Simulation summary

Formula & Symmetry & Method & Volume [Å³/atom] \\
\hline
BaPbSn$_{2}$O$_{6}$ & Pmm2, no. 25 & TPSS & 14.1 \\
Ru$_{2}$NiCu & Cm, no. 8 & PET-OMat-S (machine-learned potential) & 12.7 \\